Calculated properties

* Nb2CaSrO6 (space group Pmn21, no. 31), +2.25% strain along the [010] axis, no transverse cell relaxation: WC density of states within about 0.4 eV of the Fermi energy 0.304 states/eV per atom
* CrCu2 (space group I4/mmm), on the lattice of CrAu2: PBEsol+SOC density of states within about 0.4 eV of the Fermi energy 0.582 states/eV per atom, maximum site-projected spin moment 3.508 μB, magnitude of the largest atomic orbital magnetic moment 0.023 μB
* SnCdSb2 (space group Pmn21, no. 31): LDA density of states within about 0.4 eV of the Fermi energy 0.167 states/eV per atom
* Zn6RuFe (space group Cmcm, no. 63), shear strain of +1.5% between the [010] and [001] directions: HSE06 density of states within about 0.4 eV of the Fermi energy 0.160 states/eV per atom, maximum site-projected spin moment 2.761 μB
* HfSnPt2S8 (space group P2/m), +2% biaxial strain in the (001) plane, other dimensions held: LDA density of states within about 0.4 eV of the Fermi energy 0.232 states/eV per atom
* Zn2AuPd5Ca8 (space group Fmm2, no. 42), Fmm2 configuration, 17% heteroatomic pairs: PBEsol density of states within about 0.4 eV of the Fermi energy 0.447 states/eV per atom, E_rel (reference: Fmm2 ordering, 33% unlike pairs) -1.101 meV per atom
* Ni7PdSi8 (space group Cm, no. 8), +1% (010) biaxial strain: r²SCAN density of states within about 0.4 eV of the Fermi energy 0.283 states/eV per atom, energy relative to the unstrained structure 1.240 meV per atom, average in-plane stress (σxx + σyy)/2 (tensile > 0) 1.197 GPa
* In7N3As3Sb (space group Imm2, no. 44): r²SCAN density of states within about 0.4 eV of the Fermi energy 0.127 states/eV per atom
* Ti5Pd2NiSi8 (space group Pm), +2% biaxial strain in the (001) plane, other dimensions held: PBEsol density of states within about 0.4 eV of the Fermi energy 0.497 states/eV per atom, energy relative to the unstrained structure 10.99 meV per atom, average in-plane stress (σxx + σyy)/2 (tensile > 0) 6.179 GPa
* Bi3La6PSe2 (space group C2/m, no. 12): HSE06 density of states within about 0.4 eV of the Fermi energy 0.308 states/eV per atom
* Ir3NbTaCa (space group I4/mmm, no. 139): PBEsol density of states within about 0.4 eV of the Fermi energy 0.793 states/eV per atom
* Pd2Ir7La3 (space group R-3m, no. 166): HSE06 density of states within about 0.4 eV of the Fermi energy 0.567 states/eV per atom